Simulation summary

When P on Si's site in Ac3Si2S8I (C2/c) is calculated with r2SCAN+rVV10 with HSE06 band edges (remark: further charges may be stable), the (+1/-1) defect level above the top of the valence band is 2.60 eV, the (+1/-1) defect level below the bottom of the conduction band is 1.41 eV, the (-1/-3) defect level above the top of the valence band is 3.35 eV and the (-1/-3) defect level below the bottom of the conduction band is 0.66 eV. When a neutral cobalt monovacancy in tetragonal cobalt thiogallate (CoGa2S4) (#82) (Co-rich conditions) is calculated with r²SCAN, the ΔEf without atomic relaxation is 3.45 eV and the net moment change is 3.2 Bohr magnetons. When the (111) surface of RuGa3 (P42/mnm) (ending in half a plane of Ga over Ga) is calculated with r²SCAN, the E_surf is 1.39 J m⁻². When a zinc self-interstitial in monoclinic Zn4O(AsO4)2 (#14) (in the growth limit that most favours this defect) is calculated with r2SCAN with HSE06 band edges (remark: further charges may be stable), the ΔEf(q = +2) with the Fermi energy at the VBM is -3.69 eV. When Zr on Lu's site in LuTaO4 (I41/a) is calculated with HSE, the (+1/0) defect level above the top of the valence band is 5.27 eV, the donor ionization energy (+1/0) is 0.74 eV, the acceptor ionization energy (0/-1) is 5.79 eV and the (0/-1) defect level below the bottom of the conduction band is 0.22 eV. We ran HSE on a nitrogen atom occupying an oxygen lattice site in gamma-calcium orthogermanate (Wyckoff position 4c at (0.41, 0.25, 0.26)) and found that its (+3/+2) defect level above the top of the valence band is 0.74 eV, its (+3/+2) defect level below the bottom of the conduction band is 4.74 eV, its (+2/0) defect level above the top of the valence band is 1.49 eV, its (+2/0) defect level below the bottom of the conduction band is 3.99 eV, its acceptor ionization energy (0/-1) is 2.83 eV and its (0/-1) defect level below the bottom of the conduction band is 2.65 eV. When Si on Ga's site in GaAlTe3 (Cc) is calculated with r2SCAN+rVV10 with HSE06 band edges (remark: further charges may be stable), the ZPL energy for hole capture by the -1 charge state is 1.00 eV and the reorganisation energy λ for hole capture by a centre of charge -1 is 0.66 eV. We ran r²SCAN on the C15 HfCo2 (100) surface (a half layer of Hf termination above 2 Co) and found that its surface relaxation Δz of the outer Hf atoms (relative to the slab center, outward positive) is -0.31 Å. We ran r2SCAN with HSE06 band edges on Mg on Al's site in PKU-5 (Al4B6O15) (site 3a at 0 0 0) (remark: further charges may be stable) and found that its zero-phonon line energy E_ZPL for capture of an electron by the defect with charge 0 is 5.87 eV, its Franck–Condon shift for electron capture at charge 0 is 1.46 eV, its mean phonon energy Eph for capture of an electron by the 0 charge state is 109 meV, its lower limit of the Huang-Rhys parameter for electron capture at q = 0 is 13.4, its classical NMP barrier (e⁻ capture, initial charge state 0) is 3.34 eV and its PL peak position for radiative electron capture by the 0 charge state is 4.41 eV. We ran r²SCAN on a complex of a calcium atom occupying a zirconium lattice site and a titanium atom occupying a zirconium lattice site in m-zirconium oxide (remark: the host may rearrange around Ca_Zr–Ti_Zr(0); the host may rearrange around Ca_Zr(0)) and found that its binding energy (Ca(Zr)^{0} + Ti(Zr)^{0} → (Ca(Zr)–Ti(Zr))^{0}, positive if bound) is 0.51 eV. When the (101) surface plane of tetragonal barium calcium tungstate (Ba2CaWO6) (#87) (a half layer of Ca termination above BaO, from the bulk band edges) is calculated with HSE, the E_vac − E_VBM is 4.14 eV. We ran r2SCAN with HSE06 band edges on sodium on the potassium site in orthorhombic KNaS (#62) (in the growth limit that most favours this defect) and found that its ΔEf(q = 0) with the Fermi energy at the VBM is 0.20 eV.